Calculated properties

1. TiCu (P63/mmc): r²SCAN (remark: doubtful) lowest optical-branch frequency at the BZ center (negative for an imaginary mode) 121.5 cm⁻¹
2. strontium bismuth tantalum oxide (Sr$_{2}$BiTaO$_{6}$) (Amm2): SevenNet-0 (machine-learned potential) lowest optical-branch frequency at the BZ center (negative for an imaginary mode) -77.29 cm⁻¹
3. 4H-ZnS, -0.8% biaxial strain in the (0001) plane: GGA-PBEsol lowest optical-branch frequency at the BZ center (negative for an imaginary mode) 47.26 cm⁻¹, average high-frequency dielectric constant 6.032, orientationally averaged refractive index in the long-wavelength limit 2.456, refractive index difference n$_{e}$ − n$_{o}$ 0.027; vs observed: unstrained ZnS (phase not stated): electronic permittivity = 5.07 (300 K), refractive index = 2.4 (approximate); unstrained ZnS (wurtzite, P63mc): size of the birefringence = 0.02
4. InAlPSb (Pmm2), -2% biaxial strain in the (001) plane: revPBE+D3(BJ) lowest optical-branch frequency at the BZ center (negative for an imaginary mode) 50.11 cm⁻¹